Task: estimate the r2SCAN meta-GGA result for lutetium titanate (Lu2Ti2O7) (P21).
Answer: V/N 11.3 Å^3/atom

Task: estimate the r2SCAN meta-GGA result for LaCoPN (P4/nmm).
Answer: V/N 14.5 Å^3/atom

Task: estimate the r²SCAN+rVV10 result for K2AlCl4F (P4/mmm).
Answer: V/N 24.0 Å^3/atom

Task: estimate the r2SCAN meta-GGA result for Na3Au(S2O3)2·2H2O (P21/c).
Answer: V/N 13.8 Å^3/atom

Task: estimate the r2SCAN meta-GGA result for CeHoZn2As2O2 (P4mm).
Answer: V/N 17.7 Å^3/atom

Task: estimate the r2SCAN meta-GGA result for Ba8PdAg2 (C2/m).
Answer: V/N 50.9 Å^3/atom

Task: estimate the r²SCAN+rVV10 result for Li2BaGeTe3S (Cm).
Answer: V/N 29.4 Å^3/atom

Q: What does r2SCAN meta-GGA give for Cs10CaSn12 (I-43m)?
A: The V/N is 45.4 Å^3/atom.